Simulation summary

In1 Mg1 Rh2 (Fm-3m) by r2SCAN → unscreened plasma frequency 5.62 eV, square root of the mean-square Fermi velocity 7.66 ×10⁵ m/s, λ × ρ_0 12.5 ×10⁻¹⁶ Ω m²